compound; space group; system; functional; remark; Si-29 contact hyperfine constant [MHz]; ²⁹Si anisotropic hyperfine parameter b (with A∥ = a + 2b) [MHz]
elemental silicon (Si); -; germanium-nitrogen pair (Ge_Si–N_i), charge 0, spin 1/2, about Cs symmetry, nucleus: Si with 4 Si at 2.36 to 2.45 Å, 5.67 Å from the atom with the most spin; r2SCAN on HSE06 geometries; the isotropic part lacks core polarization; -91.0; -6.48
4H-SiC; P63mc; interstitial H next to interstitial N, 4H polytype, charge +1, spin 1/2, about Cs symmetry, nucleus: Si with 1 N at 1.75 Å and 3 C at 1.84 to 1.88 Å, 1.75 Å from the atom with the most spin; HSE; the isotropic part lacks core polarization; 17.6; 0.30
β-trisilicon tetranitride; -; substitutional chromium on the silicon site (Cr_Si), charge 0, spin 1, about Cs symmetry, nucleus: Si with 4 N at 1.73 to 1.74 Å, 3.12 Å from the atom with the most spin, mean of 2 alike; r2SCAN on HSE06 geometries; the isotropic part lacks core polarization; -10.7; -1.04
alpha-quartz silicon(IV) oxide; No. 154; aluminum-fluorine pair (Al_Si–F_O), charge +1, spin 1/2, about C1 symmetry, nucleus: Si with 4 O at 1.60 to 1.63 Å, 3.65 Å from the atom with the most spin; r2SCAN on HSE06 geometries; "HSE06, which gave the structure, may spread the hole too far; the isotropic part lacks core polarization"; 14.1; -0.33